Simulation summary

At the DFT-LDA level, a (001)-oriented slab of HfCdF<sub>6</sub> (thickness of about 8 Å, with substitution of the outermost F by Br) shows an electron affinity of 5.08 eV.
According to r²SCAN+rVV10, the ordered Cd<sub>0.5</sub>Zn<sub>0.5</sub>O (100) surface (Pna2<sub>1</sub>, #33) (14.7 Å thick film) has an electron affinity of 5.09 eV.
According to DFT (PBEsol), the dicalcium silicate (001) surface (C2/c, #15) (8.9 Å thick film) has an electron affinity of 2.50 eV.
According to r2SCAN meta-GGA, the magnesium sulfide (10-10) surface (P6<sub>3</sub>mc, #186) (10.4 Å thick film) has an electron affinity of 3.58 eV.
At the HSE12 level, a neutral S-on-W antisite in a sheet of WMoS3Se (36-atom cell) (remark: doubtful) shows an electron affinity of 4.83 eV.
At the HSE06 hybrid DFT level, the σ-nickel(II) pyrophosphate (010) surface (9.8 Å thick film) (remark: not the ground state) shows an electron affinity of 3.82 eV.
At the DFT (PBEsol) level, the ordered NaCl<sub>0.8</sub>Br<sub>0.2</sub> (010) surface (C2/m, #12) (8.0 Å thick film) shows an electron affinity of 2.04 eV.
According to r2SCAN meta-GGA, the RbFr<sub>4</sub>Br<sub>5</sub> (010) surface (Immm, #71) (10.9 Å thick film) has an electron affinity of 1.31 eV.